| formula | system | theory | remark | result |
|---|---|---|---|---|
| amorphous InGaZnO4 surface carrying 6.9 × 10¹⁴ OH/cm² | band of the O-H stretch of OH bonded to Ga (mixed with the O-H stretch of OH bonded to In and Zr; one mode per cell) at the reacting site after the step O-ZrCl3* + H2O → O-ZrCl2(OH)* + HCl (earlier: ZrCl4 binds at O-H and loses Cl as HCl), 1.2 nm² surface cell | PBEsol | one small patch, and a learned potential made the glass; other bonds also changed, which the equation doesn't show; the product may have lower forms | mean length of the stretching bonds 0.972 Å |
| AlN(10-10) fully covered with Al–NH2 and N–H groups (one adsorbate per top-layer Al or N) | band of the antisymmetric N-H stretch of NH2 bonded to Hf (2 modes per cell) at the reacting site after the step N-H* + N-Hf(NH2)3* → (N)2Hf(NH2)2* + NH3 (earlier: HfCl4 binds at N-H and loses Cl as HCl, then NH3 replaces the grafted group's Cl with NH2, releasing HCl (three times)), 0.9 nm² surface cell | PBEsol | the product may have lower forms | mean length of the stretching bonds 1.024 Å |
| trimethylsilylated α-cristobalite SiO2(101) (2.4 OSiMe3/nm², 2.4 OH/nm²) | band of the O-H stretch of OH bonded to Si (2 modes per cell) at the reacting site before the step O-H* + HfCl4 → O-HfCl3* + HCl, 1.6 nm² surface cell | r2SCAN+rVV10 | one of several forms of this termination | mean length of the stretching bonds 0.963 Å; Cartesian force constant between the bond's two atoms (along the bond) 49.4 eV/Å² |
| β-Si3N4(0001) with 6.0 NH2 and 6.0 NH per nm² | band of the antisymmetric N-H stretch of hydrogen-bonded NH2 bonded to Si (one mode per cell) at the reacting site after the step Ru(chd)(CO)3 → Ru(chd)(CO)2* + CO (chd = 1,3-cyclohexadiene), 1.5 nm² cell | r2SCAN+rVV10 | the product may have lower forms | mean length of the stretching bonds 1.008 Å; Cartesian force constant between the bond's two atoms (along the bond) 42.9 eV/Å²; hydrogen-bond length from H to N or O 2.19 Å |
| clean (110) surface of molybdenum | band of the antisymmetric Co-C stretch of CH bonded to two C and Co (one mode per cell) at the reacting site after the step CoCp(CO)2 → Co(C5H5)(CO)* + CO*, 1.1 nm² surface cell | rev-vdW-DF2 | the product may have lower forms | mean length of the stretching bonds 2.091 Å |
| bare Ru(0001) | band of the C-H stretch of CH2 bonded to C and two Ru (the lower in wavenumber of 2 such; 2 modes per cell) at the reacting site after the step Et* → CH2=CH2* + H* (earlier: Et is adsorbed alone), 1.0 nm² cell | rev-vdW-DF2 | the product may have lower forms | mean length of the stretching bonds 1.151 Å |
| 2×1-reconstructed (100) face of silicon with each row consisting of identically oriented NH2–Si–Si–H dimers | band of the Si-N stretch of NH2 bonded to Si (2 modes per cell) at the reacting site after the step N-H* + SiMe3(NMe2) → N-SiMe3* + HNMe2, 1.2 nm² surface cell | rev-vdW-DF2 | the product may have lower forms | mean length of the stretching bonds 1.767 Å |
| hydroxylated m-HfO2(001) (7.6 μ-OH per nm²) | band of the antisymmetric Hf-O stretch of OH bonded to two Hf (one mode per cell) at the reacting site after the step O-H* + O-MoO2Cl* → (O)2MoO2* + HCl (earlier: MoO2Cl2 binds at O-H and loses Cl as HCl), 1.1 nm² surface cell | PBEsol | the product may have lower forms | mean length of the stretching bonds 2.037 Å |
| bare Cu(111) | band of the symmetric Si-C stretch of CH3 bonded to Si (one mode per cell) at the reacting site after the step SiMe3(NMe2) → SiMe3* + NMe2*, 0.9 nm² cell | r2SCAN+rVV10 | the product may have lower forms | mean length of the stretching bonds 1.895 Å; Cartesian force constant between the bond's two atoms (along the bond) 12.4 eV/Å² |
| hydroxylated α-Al2O3(0001) (15.3 bridging OH/nm²) | band of the symmetric Si-C stretch of CH3 bonded to Si (one mode per cell) at the reacting site after the step O-H* + O-SiMe2(NMe2)* → (O)2SiMe2* + HNMe2 (earlier: SiMe2(NMe2)2 binds at O-H and loses NMe2 as HNMe2), 1.4 nm² surface cell | r2SCAN+rVV10 | the product may have lower forms | mean length of the stretching bonds 1.878 Å; Cartesian force constant between the bond's two atoms (along the bond) 14.2 eV/Å²; share of the named motion in the band 57 % |
| Ir(111), with a quarter layer of O in fcc hollows (2×2) | band of the C-C stretch of CH bonded to two C and Ru (mixed with the bend of CH bonded to two C and Ru; the higher in wavenumber of 2 such; 4 modes per cell) at the reacting site after the step RuCp2 → C10H9Ru* + H* (RuCp2 dissociates at a C-H bond of a ring), 1.0 nm² surface cell | rev-vdW-DF2 | the product may have lower forms | mean length of the stretching bonds 1.432 Å |
| bare m-ZrO2(-111) | band of the Hf-Cl stretch of Cl bonded to Hf (one mode per cell) at the reacting site after the step HfCl3* → HfCl2* + Cl* (earlier: HfCl4 dissociates at its bond to Cl), 1.3 nm² surface cell | PBEsol | the product may have lower forms | mean length of the stretching bonds 2.323 Å |
| 4H-SiC(0001) with 1 ML of OH atop the surface Si atoms | band of the Si-O stretch of OH bonded to Si (the higher in wavenumber of 2 such; one mode per cell), 1.0 nm² surface cell | r2SCAN+rVV10 | an idealized termination | mean length of the stretching bonds 1.654 Å; Cartesian force constant between the bond's two atoms (along the bond) 23.5 eV/Å² |
| clean (111) surface of aluminum | band of the symmetric C-H stretch of CH2 bonded to C and Ru (2 modes per cell) at the reacting site after the step Ru(dmbd)(CO)3 → Ru(dmbd)(CO)2* + CO* (dmbd = 2,3-dimethylbutadiene), 1.1 nm² surface cell | rev-vdW-DF2 | the product may have lower forms | mean length of the stretching bonds 1.095 Å |
| otherwise clean Si0.25Ge0.75(001)-2×1 | band of the Si-H stretch of SiH bonded to three Ge (one mode per cell) at the reacting site before the step H* + H* → H2(g) (at neighbouring atoms of two dimers in one row (Si-H and Si-H)), 2.5 nm² cell | PBEsol | - | mean length of the stretching bonds 1.511 Å |
| H-terminated Ge(110) (apart from the reaction site) | band of the Ge-H stretch of GeH bonded to three Ge (one mode per cell) beside the reacting site before the step GeH4(g) → GeH3* + H* (at two bonded surface atoms (bare Ge and bare Ge)), 1.4 nm² surface cell | PBEsol | - | mean length of the stretching bonds 1.558 Å |